Simulation summary

At the r2SCAN0 level, Ba2GeO4 (Pnma) shows an εs of 18.
At the DFT (r2SCAN) level, HoFe2Si2 (I4/mmm) shows a shear modulus of 72 GPa and a Young's modulus E of 183 GPa.